Cs3PtH5 (P4/mbm), K substituting for Cs (K_Cs) (14-fold site), 1 in 12 / DFT-HSE06 / calculated largest gap near EF 3.175 eV / calculated occupied-unoccupied gap 3.175 eV
CaTi2O4-type magnesium aluminium oxide, Se substituting for O (Se_O) (next to 2 Al and 2 Mg), 1 in 40 / DFT-HSE06 / calculated largest gap near EF 4.912 eV / calculated occupied-unoccupied gap 4.912 eV
Sc2S3 (discandium trisulfide) (R-3), Ti substituting for Sc (Ti_Sc) (site 1 of 3), 1 in 12 / SCAN (remark: doubtful) / calculated largest gap near EF 0.838 eV; vs measured: undoped Sc2S3 (Fddd): band gap 2.8 eV
CaP2N4 (Cc) / DD-RSH-CAM / calculated largest gap near EF 6.171 eV / calculated occupied-unoccupied gap 6.171 eV
AlVO4 (aluminium orthovanadate) (Pnc2), neutral O vacancy defect (Va_O) (next to 1 Al and 1 V), 24-atom cell / DD-RSH-CAM / calculated largest gap near EF 3.879 eV / calculated occupied-unoccupied gap 3.879 eV / net spin magnetization integrated over the cell 2 Bohr magnetons / maximum local spin moment 1.020 Bohr magnetons
CdZn4S2Se3 (Imm2) / DFT-HSE06 / calculated largest gap near EF 2.236 eV / calculated occupied-unoccupied gap 2.236 eV
Zn31CdS20Te12 (P3m1) / DFT-HSE06 / calculated largest gap near EF 1.125 eV / calculated occupied-unoccupied gap 1.125 eV
zinc-blende MgSe (F-43m), Sb substituting for Se, 1 in 27 / DD-r²SCANH / calculated largest gap near EF 1.644 eV / net spin magnetization integrated over the cell 1 Bohr magnetons / maximum local spin moment 0.472 Bohr magnetons; vs measured: undoped MgSe (zincblende, F-43m): band gap 4.0 eV